Simulation summary

DFT-LDA predicts that tetragonal TaNbRu$_{6}$ (P4/mmm) (remark: doubtful: it includes the strain energy of another functional's geometry) has an energy relative to the composition-weighted average of NbRu$_{3}$ and TaRu$_{3}$ in their Pm$\bar{3}$m forms of -0.611 meV atom⁻¹.